First-principles data

We ran HSEsol on the (11-20) surface of Mg2YAs2 in P-3m1 (10.7 Å film) (remark: doubtful: it includes the strain energy of another functional's geometry) and found that its surface formation energy is 0.98 J m⁻².
We ran DFT (r2SCAN) on the (100) facet of yttrium bismuth selenide (YBiSe) in P4/nmm, no. 129 (10.6 Å thin film) and found that its surface formation energy is 0.52 J m⁻².